Calculated properties

transition-state theory on PBEsol gives a single Cr adatom at an A step (with a square microfacet) of Ru(0001) (remark: the same calculation in r2SCAN+rVV10 missed its lab check on barriers; functionals disagree on its spin) a hop frequency per pathway along the bottom of the step at 25 °C of 5.2 s⁻¹, a hop frequency per pathway along the bottom of the step at 100 °C of 1300 s⁻¹, a hop frequency per pathway along the bottom of the step at 250 °C of 750000 s⁻¹ and a hop frequency per pathway along the bottom of the step at 400 °C of 2.5e+07 s⁻¹. transition-state theory on RPBE with PBEsol's prefactor gives an isolated Sn adatom at the A-type step (square microfacet) of Rh(111) (remark: the same calculation in r2SCAN+rVV10 missed its lab check on barriers) a hop frequency per pathway along the bottom of the step at 25 °C of 450000 s⁻¹, a hop frequency per pathway along the bottom of the step at 100 °C of 1e+07 s⁻¹, a hop frequency per pathway along the bottom of the step at 250 °C of 3.8e+08 s⁻¹ and a hop frequency per pathway along the bottom of the step at 400 °C of 2.8e+09 s⁻¹. transition-state theory on PBEsol with r²SCAN+rVV10's prefactor gives Rh adatom at a close-packed Au(100) step (remark: the same calculation in r2SCAN+rVV10 missed its lab check on barriers; a lower route may have been missed; the adatom is metastable, as it's lower once it enters or rearranges the surface; functionals disagree on its spin) a hop frequency per pathway along the bottom of the step at 25 °C of 2.6 s⁻¹, a hop frequency per pathway along the bottom of the step at 100 °C of 720 s⁻¹, a hop frequency per pathway along the bottom of the step at 250 °C of 440000 s⁻¹ and a hop frequency per pathway along the bottom of the step at 400 °C of 1.6e+07 s⁻¹. transition-state theory on PBEsol with r²SCAN+rVV10's prefactor gives Sn adatom at a close-packed W(110) step (remark: the same calculation in r2SCAN+rVV10 missed its lab check on barriers) a hop frequency per pathway along the bottom of the step at 25 °C of 520000 s⁻¹, a hop frequency per pathway along the bottom of the step at 100 °C of 1.1e+07 s⁻¹, a hop frequency per pathway along the bottom of the step at 250 °C of 3.5e+08 s⁻¹ and a hop frequency per pathway along the bottom of the step at 400 °C of 2.4e+09 s⁻¹. transition-state theory on r²SCAN+rVV10 with PBEsol's prefactor gives Ru adatom at a close-packed V(110) step (remark: this method missed its lab check on barriers; the program warned about an electronic state) a hop frequency per pathway along the bottom of the step at 25 °C of 87000 s⁻¹, a hop frequency per pathway along the bottom of the step at 100 °C of 2.8e+06 s⁻¹, a hop frequency per pathway along the bottom of the step at 250 °C of 1.4e+08 s⁻¹ and a hop frequency per pathway along the bottom of the step at 400 °C of 1.3e+09 s⁻¹. transition-state theory on r²SCAN+rVV10 with RPBE's prefactor gives a single Mo adatom at an A step (with a square microfacet) of fcc Co(111) (remark: this method missed its lab check on barriers; the adatom is metastable, as it's lower once it enters or rearranges the surface; functionals disagree on its spin) a hop frequency per pathway along the bottom of the step at 25 °C of 2.7e+08 s⁻¹, a hop frequency per pathway along the bottom of the step at 100 °C of 1.7e+09 s⁻¹, a hop frequency per pathway along the bottom of the step at 250 °C of 1.4e+10 s⁻¹ and a hop frequency per pathway along the bottom of the step at 400 °C of 4.4e+10 s⁻¹. transition-state theory on RPBE with r²SCAN+rVV10's prefactor predicts that a lone Sb adatom on stepped Ag(111) at the B step (triangular microfacet) (remark: the same calculation in r2SCAN+rVV10 missed its lab check on barriers) has a hop frequency per pathway along the bottom of the step at 25 °C of 1.6e+06 s⁻¹, a hop frequency per pathway along the bottom of the step at 100 °C of 2.6e+07 s⁻¹, a hop frequency per pathway along the bottom of the step at 250 °C of 6.1e+08 s⁻¹ and a hop frequency per pathway along the bottom of the step at 400 °C of 3.5e+09 s⁻¹. transition-state theory on PBEsol predicts that a lone Pt adatom on stepped Ti(0001) at the B step (triangular microfacet) (remark: the same calculation in r2SCAN+rVV10 missed its lab check on barriers; only a scale, as the barrier is under 3 kT) has a hop frequency per pathway along the bottom of the step at 25 °C of 2.5e+11 s⁻¹, a hop frequency per pathway along the bottom of the step at 100 °C of 3.6e+11 s⁻¹, a hop frequency per pathway along the bottom of the step at 250 °C of 5.5e+11 s⁻¹ and a hop frequency per pathway along the bottom of the step at 400 °C of 6.9e+11 s⁻¹. transition-state theory on PBEsol with r²SCAN+rVV10's prefactor gives a lone Fe adatom on stepped Cu(111) at the B step (triangular microfacet) (remark: the same calculation in r2SCAN+rVV10 missed its lab check on barriers) a hop frequency per pathway along the bottom of the step at 25 °C of 420000 s⁻¹, a hop frequency per pathway along the bottom of the step at 100 °C of 1e+07 s⁻¹, a hop frequency per pathway along the bottom of the step at 250 °C of 3.8e+08 s⁻¹ and a hop frequency per pathway along the bottom of the step at 400 °C of 2.8e+09 s⁻¹. transition-state theory on r²SCAN+rVV10 gives a single Al adatom at a B-type step on Al(111) with Cu in every other edge site (remark: this method missed its lab check on barriers; the added element's arrangement is assumed) a hop frequency per pathway along the bottom of the step at 25 °C of 62000 s⁻¹, a hop frequency per pathway along the bottom of the step at 100 °C of 2.3e+06 s⁻¹, a hop frequency per pathway along the bottom of the step at 250 °C of 1.4e+08 s⁻¹ and a hop frequency per pathway along the bottom of the step at 400 °C of 1.3e+09 s⁻¹.